DFT results

formula & system & theory & remark & activation barrier from reactants adsorbed at infinite separation [eV] \\
\hline
reaction Ni(Cp)* + H* → Ni* + CpH* on Al-terminated Ni2Al3(10-11) & - & RPBE//rev-vdW-DF2 & the saddle is only one stage's, and another may be higher; DFT didn't follow the whole path & 2.53 \\
reaction Hf(N(CH3)2)3(NH2)(Cp)* + H* → Hf(N(CH3)2)2(NH2)(Cp)* + HN(CH3)2* on Hf/N-terminated HfN(100) & - & optB88-vdW//rev-vdW-DF2 & the same calculation in rev-vdW-DF2 missed its lab check; a much lower path may exist & 2.00 \\
reaction IrCp(CO)2* + O* → Ir(CO)2* + cyclo[CH(O)CHCHCHCH]* on Ir(100) & - & optB88-vdW//rev-vdW-DF2 & the same calculation in rev-vdW-DF2 missed its lab check; an adsorbate's ring lies on the surface, and has nearly left its metal; a much lower path may exist & 1.49 \\
reaction of adsorbed RhCl(PF3)2 with adsorbed Al(CH3)2 to form adsorbed Al(CH3)2Cl and Rh(PF3)2 on Rh(100) & - & r²SCAN+rVV10//rev-vdW-DF2 & the same calculation in rev-vdW-DF2 missed its lab check; a bond is so stretched that an adsorbate may be little more than its pieces & 0.41 \\
Al(C$_{2}$H$_{5}$)$_{3}$I* + Cu* → Al(C$_{2}$H$_{5}$)$_{2}$I* + Cu(C$_{2}$H$_{5}$)* on η2-CuAl(001) (axes b < c < a) with mixed Al/Cu termination & - & RPBE//rev-vdW-DF2 & the path's real top is probably higher; only an estimate, as no saddle converged & 0.77 \\
adsorbed Ti(CH$_{3}$)Cl$_{3}$ reacting with adsorbed H to give adsorbed Ti(CH$_{3}$)Cl$_{2}$ plus adsorbed HCl on the Al-terminated (110) surface of Al$_{3}$Ti precovered with 17.1 H per nm² & slab area 1.4 × 10⁻¹⁴ cm² per cell & optB88-vdW//rev-vdW-DF2 & the same calculation in rev-vdW-DF2 missed its lab check on clean surfaces' barriers; the barrier may be too high, as the path starts above the reactants' lowest state; the surface itself rearranges; the layer rearranges into a higher form than its reference, and a lower one may exist; the search may have missed a lower arrangement of the layer; a lower path, on which other bonds change too, may exist & 2.36 \\
surface step MoCl$_{5}$* + Si* → MoCl$_{4}$* + SiCl* on the Mo/Si-terminated (110) surface of tetragonal MoSi$_{2}$ & - & RPBE//rev-vdW-DF2 & - & 0.63 \\
reaction Mo((CH3)3CN)2Cl2* + H* → Mo((CH3)3CN)2Cl* + HCl* on Mo(110) precovered with 11.4 H per nm² & slab area 1.75 × 10⁻¹⁴ cm² per cell & rev-vdW-DF2 & this method missed its lab check on clean surfaces' barriers; only an estimate, as no saddle converged & 2.75 \\
reaction NiCl2* + Si* → NiCl* + SiCl* on Ni/Si-terminated NiSi(010) (axes b < a < c) & - & r²SCAN+rVV10//rev-vdW-DF2 & the same calculation in rev-vdW-DF2 missed its lab check; the barrier may be too low, as DFT didn't follow the whole path & 0.46 \\
reaction Ru(acac)2(CO)2* + H* → Ru(acac)(CO)2* + Hacac* on Ru(10-15) & Hacac: acetylacetone (enol), acac: acetylacetonate & rev-vdW-DF2 & this method missed its lab check; a lower path, on which other bonds change too, may exist; the barrier may be far too high, as the path may not begin at the reactant's lowest pose; only an estimate, as no saddle converged & 0.75 \\
reaction TiCpCl3* + H* → TiCpCl2* + HCl* on N/Ti-terminated TiN(100) & - & optB88-vdW//rev-vdW-DF2 & the same calculation in rev-vdW-DF2 missed its lab check; an adsorbed state has a lower form, perhaps behind a barrier; only an estimate, as no saddle converged; a reactant or product has no intact minimum & 0.76 \\
Cl transfer from adsorbed CpZrCl3 to adsorbed Al(CH$_{3}$)$_{2}$, giving CpZrCl2* + Al(CH$_{3}$)$_{2}$Cl*, on Al-terminated D0₂₃ ZrAl$_{3}$(110) & - & rev-vdW-DF2 & this method missed its lab check; the barrier may be too low, as DFT didn't follow the whole path & 0.16 \\
reaction NiCp2* + H* → Ni(Cp)* + CpH* on Ni(111) & - & r²SCAN+rVV10//rev-vdW-DF2 & the same calculation in rev-vdW-DF2 missed its lab check; its magnetic state may differ from rev-vdW-DF2's; the path may rise further; only an estimate, as no saddle converged & 0.61 \\
the reaction HI* + O* → OH* + I* on Si/Ti-terminated Ti5Si3(0001) & - & r²SCAN+rVV10//rev-vdW-DF2 & the same calculation in rev-vdW-DF2 missed its lab check; run without spin, with rev-vdW-DF2's change with spin added; the program warned about an electronic state; an adsorbed atom has sunk below the surface; the barrier may be far too high, as the path may not begin at the reactant's lowest pose & 0.69 \\
the reaction H2* + I* → HI* + H* on Si-terminated HfSi(210) (axes b < c < a) & - & rev-vdW-DF2 & this method missed its lab check & 1.43 \\
conversion of surface-bound cyclo[C(O)CCH$_{2}$CH$_{2}$CHCCH$_{2}$CH$_{2}$] to cyclo[C(O)CCHCH$_{2}$CHCCH$_{2}$CH$_{2}$] by O adatoms, with OH* as co-product, on Pt(111) & - & rev-vdW-DF2 & this method missed its lab check & 1.02 \\
Ru(CH$_{3}$)Cl(CO)$_{3}$* + H* → RuCl(CO)$_{3}$* + CH$_{4}$* step on the (110) surface of RuAl with mixed Al/Ru termination & - & r²SCAN+rVV10//rev-vdW-DF2 & the same calculation in rev-vdW-DF2 missed its lab check; a much lower path may exist; the slab's lower magnetic state isn't used & 2.01 \\
reaction Mo(NH2)Cp2* + H* → Mo(NH2)(Cp)* + CpH* on Mo/N-terminated β-Mo2N(001) & - & RPBE//rev-vdW-DF2 & an adsorbate's ring lies on the surface, and has nearly left its metal; only an estimate, as no saddle converged & 1.63 \\
the reaction Ti(CH3)2Cp2* + H* → Ti(CH3)2(Cp)* + CpH* on Si/Ti-terminated C54-TiSi2(131) (axes a < b < c) & - & RPBE//rev-vdW-DF2 & the path may rise further; only an estimate, as no saddle converged & 0.51 \\
WCl$_{5}$(a) + AlH$_{3}$(a) → AlH$_{3}$Cl(a) + WCl$_{4}$(a) on a W(110) surface & - & optB88-vdW//rev-vdW-DF2 & the same calculation in rev-vdW-DF2 missed its lab check; close to its periodic image, so may depend on the cell's size; only an estimate, as no saddle converged & 0.10 \\
reaction Ta(N(CH3)2)5(NH)* + H* → Ta(N(CH3)2)4(NH)* + HN(CH3)2* on N-terminated ε-TaN(10-11) & - & RPBE//rev-vdW-DF2 & - & 1.70 \\